DFT results

Crystal & Space group & System & Method & Remark & Result & measured \\
\hline
Fe2AlGa3 & C2 & - & PBEsol & - & magnetic moment per atom 0.00 μ_B/atom & - \\
Mg4ZnO5 & R-3m, rhombohedral & biaxially strained by +1.6% in the (0001) plane & r2SCAN & - & average volume per atom 9.6 A^3/atom & - \\
TiSiC2 & P-4m2, tetragonal & -0.5% [110] uniaxial strain & HSE06 & - & calculated band gap 1.63 eV & - \\
TiNbMoZn & P4mm, tetragonal & - & r2SCAN & - & average volume per atom 16.0 A^3/atom & - \\
CaGeIn4O8 & R3m, rhombohedral & - & SevenNet-0 (machine-learned potential) & - & elastic tensor component C44 19.56 GPa; ν (Hill average) 0.370; longitudinal acoustic velocity (polycrystalline average) 4.717 km s⁻¹; isotropic aggregate VS 2.143 km s⁻¹; Debye temperature from elastic wave velocities 294.6 K & - \\
monoclinic zirconium(IV) molybdate & C2/c, monoclinic & - & LC-ωPBE & - & calculated lowest direct bandgap 9.932 eV & - \\
Be2Au & Fd-3m & on the lattice of Be2Cu & PBEsol & - & calculated band gap 0.00 eV & - \\
ScGaAl2N4 & P3m1, trigonal & - & r2SCAN & without LO-TO splitting & top zone-centre optical mode 787 cm-1 & - \\
BeZn2STe2 & P63mc, hexagonal & biaxially strained by +1.5% in the (11-20) plane & HSE12s & - & calculated band gap 1.38 eV & - \\
Cs2MgPbTe4 & I-42m, tetragonal & - & PBEsol & - & elastic tensor component C33 40.87 GPa; elastic tensor component C44 5.24 GPa; ν (Hill average) 0.301; longitudinal acoustic velocity (polycrystalline average) 2.195 km s⁻¹; isotropic aggregate VS 1.170 km s⁻¹; Debye temperature from elastic wave velocities 115.7 K & - \\
ScAlN2 & R-3m & +1% biaxial strain in the (0001) plane & r2SCAN-L & - & calculated lowest direct bandgap 1.841 eV & - \\
chalcopyrite lithium indium ditelluride & - & biaxially strained by +0.8% in the (110) plane & r2SCAN & - & a-axis length 6.497 Å; c-axis length 12.78 Å; density ρ 4.643 g/cc; average nearest-neighbor distance ⟨dNN⟩ 2.785 Å; minimum first-shell coordination distance d_min of In 2.812 Å; longest In bond length in the first coordination shell 2.816 Å & unstrained LiInTe2 (tetragonal, I-42d): a = 6.419, c = 12.486 Å, density 4.87 g/cm³ \\
KRb3BeP2 & R3m, rhombohedral & - & PBEsol & - & longitudinal acoustic velocity (polycrystalline average) 3.313 km s⁻¹; isotropic aggregate VS 1.783 km s⁻¹; Debye temperature from elastic wave velocities 182.9 K & - \\
SnSiGe2 & P-4m2, tetragonal & biaxially strained by -1.5% in the (001) plane & r2SCAN & - & total energy per atom referenced to zero strain 4.614 meV per atom; mean biaxial stress (tension positive) -1.927 GPa & - \\
Zn2HgSe3 & I212121, orthorhombic & - & PBEsol & - & electronic density of states near the Fermi level (within about 0.4 eV) 0.068 states/eV per atom & - \\
SrCa2MgO4 & Cmmm & - & r2SCAN & - & mean interatomic distance between strontium and its 6 nearest neighbouring atoms 2.496 Å & - \\